Simulation summary

Calculations on Cl bound to the Ru vacancy in cubic RuSi (ruthenium monosilicide) (space group Pm-3m, #221) with DFT (r2SCAN) (remark: not checked against measurements; the small cell strains the interstitial, raising its energy) yield a log10 of the vacancies per host atom needed to trap half of the Cl (100 °C) of -61.9, a log10 of the vacancies per host atom needed to trap half of the Cl (400 °C) of -35.0 and a log10 of the vacancies per host atom needed to trap half of the Cl (800 °C) of -22.5.

Calculations on Cl trapped at a vacancy of Al in RuAl (space group Pm-3m) with DFT (r2SCAN) (remark: not checked against measurements; the lone vacancy reconstructs, with one Ru atom moved from its own site to a site of Al) yield a log10 of the vacancies per host atom needed to trap half of the Cl (100 °C) of -56.5, a log10 of the vacancies per host atom needed to trap half of the Cl (400 °C) of -31.3 and a log10 of the vacancies per host atom needed to trap half of the Cl (800 °C) of -19.7.

Calculations on Cl bound to the Al vacancy in cubic PtAl2 (platinum dialuminide) (space group Fm-3m, #225) with PBEsol on rescaled r²SCAN geometries (remark: not checked against measurements; a lower, broken-up form of the interstitial isn't counted) yield a log10 of the vacancies per host atom needed to trap half of the Cl (100 °C) of -33.5, a log10 of the vacancies per host atom needed to trap half of the Cl (400 °C) of -18.1 and a log10 of the vacancies per host atom needed to trap half of the Cl (800 °C) of -10.9.

Calculations on Cl at a vacancy trap site in cubic Mo (molybdenum) (space group Im-3m, #229) with DFT (r2SCAN) (remark: not checked against measurements) yield a log10 of the vacancies per host atom needed to trap half of the Cl (100 °C) of -83.2, a log10 of the vacancies per host atom needed to trap half of the Cl (400 °C) of -46.5 and a log10 of the vacancies per host atom needed to trap half of the Cl (800 °C) of -29.4.